First-principles data

At the r2SCAN meta-GGA level, a Ga atom (bonded to 4 O; 3.34 Å from the defect) at interstitial H (charge +1; as a hydroxyl; nearest metals Ga at 2.4 Å, Zn at 2.5 Å, Zn at 2.7 Å, Zn at 2.7 Å and Zn at 3.2 Å) in reduced-density amorphous InGaZnO₄ (ρ = 4.75 g cm⁻³) (remark: such values missed their lab check; a learned potential made the glass) shows a quadrupole coupling C_Q of ⁷¹Ga of 14.4 MHz and a field-gradient asymmetry η of 0.40.